DFT results

compound	symmetry	case	functional	remark	result
InGaZnO4	P2/m	Sn on In's site next to a vacancy of In, Ga and Zn ordered in rows, charge -1, spin 1/2, on the In site with 6 O at a mean 2.19 Å and the In site with 6 O at a mean 2.19 Å, about C1 symmetry, nucleus: In with 6 O at 2.09 to 2.27 Å, 2.23 Å from the atom with the most spin	HSE06 hybrid DFT	-	quadrupole coupling eQVzz/h of ¹¹⁵In 158 MHz; field-gradient asymmetry η 0.58; net spin on the atom (in its Voronoi cell) -0.005 electrons; net s spin on the atom (in its PAW sphere) -0.003 electrons; net p spin on the atom (in its PAW sphere) -0.005 electrons
cyclo[CH(CH3)CH2CH2CH2CH2] adsorbed on Pt(111)	-	-	r²SCAN+rVV10//rev-vdW-DF2	the same calculation in rev-vdW-DF2 missed its lab check	adsorption energy (negative if bound) -0.98 eV; formation energy (against CH4(g) and H2(g)) 3.58 eV